PBE0-D3(BJ) run on gaseous [LuF3]2 finished: shortest Lu-F distance (centre to ligand) = 1.953 Å, longest Lu-F distance (centre to ligand) = 2.148 Å, intrinsic atomic orbital charge on the central Lu = 1.63 e, Bader charge on the central Lu = 2.32 e, distance between the two central atoms = 3.414 Å